Computed values

MACE-MPA-0 (machine-learned potential) gives U2IrC2 in I4/mmm a lowest zone-centre optic mode frequency (negative when imaginary) of 83.10 cm-1.